We ran ωB97M-V//ωB97X-D3(BJ) on the gas-phase dissociative electron attachment e⁻ + MoCp(CO)2(NO) → MoCp(CO)2 + NO⁻ (remark: not checked against measurements) and found that its thermochemical threshold energy at 0 K is 2.98 eV.
When the reactant complex for HN(CH3)2 + cyclo[OSiH2OSiH2OSiH2] → CH3N(CH3)SiH2OSiH2OSiH2OH in the gas phase (singlet; second reactant: a molecular model of a siloxane ring of three Si; surface modeled: silica) is calculated with ωB97X-D3(BJ), the H-N distance (bond that the reaction breaks) is 1.02 Å, the H-N Mayer bond order (bond that the reaction breaks) is 0.96, the Si-O distance (bond that the reaction breaks) is 1.67 Å, the Si-O Mayer bond order (bond that the reaction breaks) is 1.00, the H-O distance (bond that the reaction forms) is 2.61 Å and the H-O Mayer bond order (bond that the reaction forms) is 0.00.
When hydrolysis of the Si–O bond in the SiO2 cluster model Si(OH)F2-OSiH3 by H2O in aqueous solution (3 further explicit waters, in pure water, associative path) is calculated with LC-ωPBE-D3(BJ)/SMD//B3LYP-D4 (remark: this method missed its lab check; the change with temperature is unreliable), the log10 of the Eyring rate per bond in s⁻¹ (80 °C, in pure water) is 4.8 and the log10 of the Eyring rate per bond in s⁻¹ (160 °C, in pure water) is 4.8.
We ran HSE06 ΔSCF on r2SCAN geometries on an O atom (neighbours Ga at 1.93 Å (which has 5 O), Zn at 1.93 Å (4 O), In at 2.13 Å (5 O); 3.11 Å from the defect) at an O vacancy holding two H (charge 0; as two H on metals; the missing O was bonded to 4 In; nearest metals In at 2.1 Å, In at 2.2 Å, In at 2.6 Å, In at 2.6 Å and In at 3.3 Å) in amorphous mixed oxide of indium, gallium and zinc in the atomic proportions 4:2:3 (remark: not checked against measurements; a learned potential made the glass) and found that its core-level O 1s binding-energy shift (relative to its element's mean in the defect-free film) is -0.73 eV.
We ran DFT-HSE06 on C_Se in free-standing monolayer 2H-MoSe2 (remark: the defect holds the carrier little better than the perfect sheet does; such values missed their lab check) and found that its transition level above valence band (-1/-2) is 2.39 eV, its transition level below conduction band (-1/-2) is -0.41 eV and its transition level relative to the vacuum level (-1/-2) is -3.33 eV.
When the reaction Zn(acac)2* → Zn vacancy + Zn(acac)2(g) at a top Zn atom (originally bonded to 5 F) on (110) facet of ZnF2 (1.65 nm² cell) is calculated with ωB97M-V//r2SCAN+rVV10 (remark: not checked against measurements; a state may be metastable; crowded by its periodic images), the desorption energy of the etch product is 2.94 eV.
We ran r2SCAN + T-matrix and Boltzmann transport on a substitutional Cl impurity at the N site (Cl_N) in w-aluminum nitride (neutral, Cl relaxed off the site, averaged over directions) (remark: this method missed its lab check; the change in the bonds probably reaches beyond the atoms calculated; rough, as it's largely extrapolated to long waves) and found that its lattice thermal conductivity at 300 K (1e21 defects/cm³) is 27.6 W/(m K).
We ran r2SCAN-D4//ωB97X-D3(BJ) on the gas-phase dissociative electron attachment e⁻ + WOCl4(NCMe) → WOCl3(NCMe) + Cl⁻ (NCMe: acetonitrile) (remark: not checked against measurements) and found that its thermochemical threshold energy at 0 K is -0.84 eV.
We ran r2SCAN+rVV10 on the reaction Ta-O + H2O → Ta-OH + H-O of one molecule with one Ta-O bond in amorphous Ta2O5 (at one 1.81 Å bond picked as typical, with the attacked Ta bonded to 5 O, and the leaving O to 2 Ta at an angle of 141° to the bond, with the molecule beside it, before it reacts) (remark: a learned potential made the glass; other bonds change too) and found that its Bader charge of the attacked Ta is 2.90 e, its Bader charge of the leaving O is -1.14 e, its Bader charge of the molecule's O is -1.30 e and its Bader charge of the transferred H is 0.67 e.
We ran r2SCAN+rVV10//rev-vdW-DF2 on solid Zr(NO3)4 (molecular crystal, space group P21/c, 4 formula units per primitive cell, hypothetical packing copied from the Ti analogue) (remark: the same calculation in rev-vdW-DF2 missed its lab check on differences between like compounds; melting and decomposition are ignored) and found that its log10 of the vapor pressure in Pa (-25 °C) is -4.4, its log10 of the vapor pressure in Pa (25 °C) is -0.9, its log10 of the vapor pressure in Pa (75 °C) is 1.5 and its sublimation temperature at a vapor pressure of 1 Torr is 364 K.
When hcp calcium is calculated with RPBE + Boltzmann transport, the electron mean free path at 295 K, as ρλ over the phonon-limited resistivity (along a) is 24.6 nm, the electron mean free path at 295 K, as ρλ over the phonon-limited resistivity (along c) is 22.5 nm, the current-weighted electron mean free path at 295 K (along a) is 32.9 nm and the current-weighted electron mean free path at 295 K (along c) is 27.1 nm.
When Ni diffusing by the vacancy mechanism in tantalum nitride [P-6m2] (on Ta's site, paired with a vacancy of Ta) is calculated with RPBE on r2SCAN geometries (remark: the same calculation in r2SCAN missed its lab check; a lower path may be missing), the activation energy of diffusion at a fixed vacancy concentration is 2.32 eV.
We ran r2SCAN+rVV10 on the reaction SiCl3CH3(g) → SiCl2CH3* + Cl* (dissociative adsorption) at two neighbouring atoms of a step's edge (bare Si and bare Si) on otherwise H-covered 4H-SiC(000-1) with bilayer steps (2.62 nm² cell) and found that its Si-Si distance at the transition state (a bond that the reaction forms) is 3.73 Å, its Cl-Si distance at the transition state (a bond that the reaction forms) is 2.80 Å, its Si-Cl distance at the transition state (a bond that the reaction breaks) is 2.09 Å and its lower bound on the transition state's imaginary frequency is 42 cm-1.
When gaseous Si(OtBu)2 (name: bis(tert-butoxo)silicon) is calculated with ωB97X-D3(BJ), the Hirshfeld charge on the Si atom is 0.25 e, the least positive Hirshfeld charge on one tert-butoxo ligand is -0.14 e and the most positive Hirshfeld charge on one tert-butoxo ligand is -0.11 e.
We ran DFT-HSE06 on a substitutional F impurity at the O site (F_O) in bixbyite yttrium oxide (charge 0, spin 1/2, about C1 symmetry) (remark: this charge is never the stable one) and found that its net spin on all the F atoms is 0.01 electrons, its net spin on all the O atoms is 0.37 electrons and its net spin on all the Y atoms is 0.63 electrons.
We ran B2GP-PLYP-D3(BJ)//ωB97X-D3(BJ) on the gas-phase dissociation SnMe(SiH3) → Sn(SiH3) + CH3 (remark: not checked against measurements) and found that its bond dissociation energy at 0 K is 2.24 eV.